thermal atomic layer deposition of Mo on Mo(110) from MoCl5 and H2O, with MoCl5 dosed first, doses: 10 Pa for 2 s then 100 Pa for 10 s, with 5 s purges by a mean-field microkinetic model on RPBE//rev-vdW-DF2 (worse than guessing on published processes) (remark: this model missed its lab check; saturation is unsure, as dense layers rebuild the surface; etching; that may be false, as this functional puts deposition too far uphill; etching may be this functional's error) → net number of Mo atoms deposited per unit area per cycle at 400 °C -1.8 atoms/nm²